TASK gives Al₃B₃N₃SbP₂ in P31m (under biaxial strain of +0.75% in the (0001) plane) an onset of strong absorption (10 per μm) of 3.247 eV, a reflectance at 589 nm of 23.39 %, a refractive index at 589 nm of 2.871, an extinction coefficient at 589 nm of 0.063, a refractive index at 193 nm of 2.307 and an extinction coefficient at 193 nm of 1.560.
r²SCAN predicts that HgCd₂BeS₄ in I4̄2m has an onset of strong absorption (10 per μm) of 2.822 eV, a reflectance at 589 nm of 21.90 %, a refractive index at 589 nm of 2.738, an extinction coefficient at 589 nm of 0.222, a refractive index at 193 nm of 2.465 and an extinction coefficient at 193 nm of 1.636.
HSE06 predicts that Mg2Zn2SSe2Te in Amm2 has an onset of strong absorption (10 per μm) of 3.989 eV, a reflectance at 589 nm of 16.82 %, a refractive index at 589 nm of 2.391, an extinction coefficient at 589 nm of 0.010, a refractive index at 193 nm of 2.605 and an extinction coefficient at 193 nm of 1.880.
DD-RSH-CAM predicts that CdLi₂SiS₂Se₂ in Pm has an onset of strong absorption (10 per μm) of 4.560 eV, a reflectance at 589 nm of 14.26 %, a refractive index at 589 nm of 2.214, an extinction coefficient at 589 nm of 0.000, a refractive index at 193 nm of 2.682 and an extinction coefficient at 193 nm of 1.091.
GGA-PBEsol predicts that LaF3 in P63/mmc has an onset of strong absorption (10 per μm) of 6.669 eV, a reflectance at 589 nm of 7.515 %, a refractive index at 589 nm of 1.755, an extinction coefficient at 589 nm of 0.000, a refractive index at 193 nm of 2.177 and an extinction coefficient at 193 nm of 0.013. In experiments on LaF3 (P-3c1), the refractive index is 1.6 (single crystal, at 550 nm, birefringent).
HSE06+D3(BJ) gives RuO4 in C2/c (-1.5% uniaxial strain along [100]) an onset of strong absorption (10 per μm) of 3.660 eV, a reflectance at 589 nm of 18.41 %, a refractive index at 589 nm of 2.503, an extinction coefficient at 589 nm of 0.000, a refractive index at 193 nm of 2.763 and an extinction coefficient at 193 nm of 1.360.
r²SCAN gives Al₅InAs₄P₂ in P3m1 (6 GPa) an onset of strong absorption (10 per μm) of 3.337 eV, a reflectance at 589 nm of 26.94 %, a refractive index at 589 nm of 3.159, an extinction coefficient at 589 nm of 0.000, a refractive index at 193 nm of 1.682 and an extinction coefficient at 193 nm of 2.909.
r²SCAN gives Al₃BNP₃ in Cm (under biaxial strain of -2% in the (010) plane) an onset of strong absorption (10 per μm) of 2.929 eV, a reflectance at 589 nm of 28.04 %, a refractive index at 589 nm of 3.244, an extinction coefficient at 589 nm of 0.137, a refractive index at 193 nm of 2.146 and an extinction coefficient at 193 nm of 2.691.
rev-vdW-DF2 predicts that β-PbO (-1% strain applied along the [010] axis) has an onset of strong absorption (10 per μm) of 2.562 eV, a reflectance at 589 nm of 27.94 %, a refractive index at 589 nm of 3.242, an extinction coefficient at 589 nm of 0.035, a refractive index at 193 nm of 1.728 and an extinction coefficient at 193 nm of 1.633. Experimentally, unstrained PbO (massicot, Pbcm) has a refractive index of 2.5.
SCAN predicts that tetragonal InTe (+2.4% strain applied along the [001] axis) has an onset of strong absorption (10 per μm) of 1.810 eV, a reflectance at 589 nm of 43.21 %, a refractive index at 589 nm of 4.674, an extinction coefficient at 589 nm of 0.853, a refractive index at 193 nm of 0.987 and an extinction coefficient at 193 nm of 2.135.
GGA-PBEsol gives Y2TaNbO8 in P2 an onset of strong absorption (10 per μm) of 4.281 eV, a reflectance at 589 nm of 16.59 %, a refractive index at 589 nm of 2.374, an extinction coefficient at 589 nm of 0.000, a refractive index at 193 nm of 2.486 and an extinction coefficient at 193 nm of 1.006.
HSE06 predicts that Ga₃InPSb₃ in Amm2 (under biaxial strain of -3% in the (100) plane) has an onset of strong absorption (10 per μm) of 2.073 eV, a reflectance at 589 nm of 38.84 %, a refractive index at 589 nm of 4.242, a refractive index at 193 nm of 1.172 and an extinction coefficient at 193 nm of 2.715.
GW (G₀W₀@HSE06) gives B₄BiAsSb₂ in Amm2 (under biaxial strain of +1.6% in the (001) plane) an onset of strong absorption (10 per μm) of 2.991 eV, a reflectance at 589 nm of 31.90 %, a refractive index at 589 nm of 3.594, an extinction coefficient at 589 nm of 0.069, a refractive index at 193 nm of 2.198 and an extinction coefficient at 193 nm of 3.181.
GGA-PBEsol gives Nb₃KRb₂O₉ in P3m1 an onset of strong absorption (10 per μm) of 3.212 eV, a reflectance at 589 nm of 19.82 %, a refractive index at 589 nm of 2.605, an extinction coefficient at 589 nm of 0.000, a refractive index at 193 nm of 1.577 and an extinction coefficient at 193 nm of 0.300.
GW (G₀W₀@PBEsol) gives ZnPbMg₂Te₄ in Pm (+1% strain applied along the [100] axis) an onset of strong absorption (10 per μm) of 2.549 eV, a reflectance at 589 nm of 26.99 %, a refractive index at 589 nm of 3.163, an extinction coefficient at 589 nm of 0.008, a refractive index at 193 nm of 1.718 and an extinction coefficient at 193 nm of 2.154.
HSEsol gives MgLi2SiS4 in I-42m (on the lattice of MgLi2SiSe4) an onset of strong absorption (10 per μm) of 4.774 eV, a reflectance at 589 nm of 11.70 %, a refractive index at 589 nm of 2.039, an extinction coefficient at 589 nm of 0.000, a refractive index at 193 nm of 2.533 and an extinction coefficient at 193 nm of 1.048.
OFR2 gives BaAgPO4 in P-42c an onset of strong absorption (10 per μm) of 5.368 eV, a reflectance at 589 nm of 7.933 %, a refractive index at 589 nm of 1.784, an extinction coefficient at 589 nm of 0.000, a refractive index at 193 nm of 2.106 and an extinction coefficient at 193 nm of 0.582.
r²SCAN predicts that AlGa₄CuTe₈ in P4̄2m (-1.5% strain applied along the [001] axis) has an onset of strong absorption (10 per μm) of 1.732 eV, a reflectance at 589 nm of 32.36 %, a refractive index at 589 nm of 3.494, an extinction coefficient at 589 nm of 0.682, a refractive index at 193 nm of 1.503 and an extinction coefficient at 193 nm of 2.307.
r²SCAN gives TaCrSr₂O₆ in I4/m (remark: not the ground state) an onset of strong absorption (10 per μm) of 3.983 eV, a reflectance at 589 nm of 15.59 %, a refractive index at 589 nm of 2.305, an extinction coefficient at 589 nm of 0.000, a refractive index at 193 nm of 1.910 and an extinction coefficient at 193 nm of 1.665.
r²SCAN gives Cd₂Mg₂S₃Se in R3m an onset of strong absorption (10 per μm) of 3.678 eV, a reflectance at 589 nm of 17.10 %, a refractive index at 589 nm of 2.410, an extinction coefficient at 589 nm of 0.006, a refractive index at 193 nm of 2.420 and an extinction coefficient at 193 nm of 1.508.
GGA-PBEsol predicts that InSc₂Y₂N₅ in C2 has an onset of strong absorption (10 per μm) of 1.855 eV, a reflectance at 589 nm of 33.83 %, a refractive index at 589 nm of 3.640, an extinction coefficient at 589 nm of 0.687, a refractive index at 193 nm of 2.387 and an extinction coefficient at 193 nm of 1.932.
HSE06 predicts that CuHg2AlTe4 in Pmn21 has an onset of strong absorption (10 per μm) of 2.270 eV, a reflectance at 589 nm of 31.39 %, a refractive index at 589 nm of 3.520, an extinction coefficient at 589 nm of 0.303, a refractive index at 193 nm of 1.827 and an extinction coefficient at 193 nm of 2.281.
HSE06 gives Sn₃P₄ in P4̄3m (under biaxial strain of -0.8% in the (111) plane) an onset of strong absorption (10 per μm) of 2.284 eV, a reflectance at 589 nm of 35.29 %, a refractive index at 589 nm of 3.896, an extinction coefficient at 589 nm of 0.337, a refractive index at 193 nm of 1.575 and an extinction coefficient at 193 nm of 2.752.
r²SCAN+rVV10 gives MnZr3O8 in R-3m (on the lattice of MnRh3O8) an onset of strong absorption (10 per μm) of 3.361 eV, a reflectance at 589 nm of 17.71 %, a refractive index at 589 nm of 2.453, an extinction coefficient at 589 nm of 0.000, a refractive index at 193 nm of 2.022 and an extinction coefficient at 193 nm of 1.116.
HSE06 predicts that InAgCdMgS₄ in Cm (sheared by +3.6% between the [001] and [010] axes) has an onset of strong absorption (10 per μm) of 3.846 eV, a reflectance at 589 nm of 17.03 %, a refractive index at 589 nm of 2.396, an extinction coefficient at 589 nm of 0.134, a refractive index at 193 nm of 2.495 and an extinction coefficient at 193 nm of 1.358.
rMGGAC predicts that CBrN in I4mm (2 GPa) has an onset of strong absorption (10 per μm) of 6.589 eV, a reflectance at 589 nm of 7.008 %, a refractive index at 589 nm of 1.720, an extinction coefficient at 589 nm of 0.000, a refractive index at 193 nm of 2.537 and an extinction coefficient at 193 nm of 0.045.
HSE12s predicts that NbCuO₃ in P2₁/c (under biaxial strain of -2% in the (001) plane) has an onset of strong absorption (10 per μm) of 2.657 eV, a reflectance at 589 nm of 24.43 %, a refractive index at 589 nm of 2.955, an extinction coefficient at 589 nm of 0.002, a refractive index at 193 nm of 2.685 and an extinction coefficient at 193 nm of 0.839.
HSE06 gives BiScO₄ in Cmmm (under biaxial strain of +1% in the (010) plane) an onset of strong absorption (10 per μm) of 3.454 eV, a reflectance at 589 nm of 14.70 % and a refractive index at 589 nm of 2.244.
DD-r²SCANH predicts that spinel Ni₂GeO₄ has an onset of strong absorption (10 per μm) of 4.277 eV, a reflectance at 589 nm of 11.75 %, a refractive index at 589 nm of 2.043, an extinction coefficient at 589 nm of 0.000, a refractive index at 193 nm of 2.611 and an extinction coefficient at 193 nm of 0.610.
HSE06 predicts that Sn₂BiScBa₂O₉ in Cmmm has an onset of strong absorption (10 per μm) of 4.139 eV, a reflectance at 589 nm of 14.62 %, a refractive index at 589 nm of 2.238, an extinction coefficient at 589 nm of 0.000, a refractive index at 193 nm of 1.952 and an extinction coefficient at 193 nm of 1.115.
r²SCAN gives CoNaRb₂H₆ in P3̄m1 (sheared by +1.2% between the [0001] and [11̄00] axes) an onset of strong absorption (10 per μm) of 4.309 eV, a reflectance at 589 nm of 8.333 %, a refractive index at 589 nm of 1.812, an extinction coefficient at 589 nm of 0.000, a refractive index at 193 nm of 1.228 and an extinction coefficient at 193 nm of 0.605.
HSE06 gives Nb₂SnO₆ in C2/c an onset of strong absorption (10 per μm) of 2.877 eV, a reflectance at 589 nm of 19.76 %, a refractive index at 589 nm of 2.601, an extinction coefficient at 589 nm of 0.000, a refractive index at 193 nm of 2.181 and an extinction coefficient at 193 nm of 1.607.